| formula | symmetry | system | theory | remark | result |
|---|---|---|---|---|---|
| α-aluminum(III) oxide | #167 | Sc replacing Al, in its lowest form at each charge | HSE06 | the supercell may bias an open shell's anisotropy; not checked against measurements | lowest principal value of the elastic dipole (positive if it expands the crystal) (charge -1, Fermi level at the valence band top) 8.3 eV; middle principal value of the elastic dipole (positive if it expands the crystal) (charge -1, Fermi level at the valence band top) 21.3 eV; highest principal value of the elastic dipole (positive if it expands the crystal) (charge -1, Fermi level at the valence band top) 22.8 eV |
| monoclinic HfO2 | P21/c | Sr on Hf's site next to W on Hf's site, in its lowest form at each charge | HSE06 | the supercell may bias an open shell's anisotropy; not checked against measurements | lowest principal value of the elastic dipole (positive if it expands the crystal) (charge -1, Fermi level at the valence band top) 5.7 eV; middle principal value of the elastic dipole (positive if it expands the crystal) (charge -1, Fermi level at the valence band top) 10.7 eV; highest principal value of the elastic dipole (positive if it expands the crystal) (charge -1, Fermi level at the valence band top) 16.4 eV |
| 4H-SiC | P63mc | P on Si's site next to S on C's site, in its lowest form at each charge | r²SCAN | the pair may not be bound; not checked against measurements | lowest principal value of the elastic dipole (positive if it expands the crystal) (charge +2, Fermi level at the valence band top) 5.3 eV; middle principal value of the elastic dipole (positive if it expands the crystal) (charge +2, Fermi level at the valence band top) 14.3 eV; highest principal value of the elastic dipole (positive if it expands the crystal) (charge +2, Fermi level at the valence band top) 19.7 eV |
| alpha-quartz SiO2 | P3221 | B on Si's site next to interstitial K, in its lowest form at each charge | HSE06 | depends on the cell's size; not checked against measurements | lowest principal value of the elastic dipole (positive if it expands the crystal) (charge 0) -0.9 eV; middle principal value of the elastic dipole (positive if it expands the crystal) (charge 0) 3.8 eV; highest principal value of the elastic dipole (positive if it expands the crystal) (charge 0) 11.0 eV |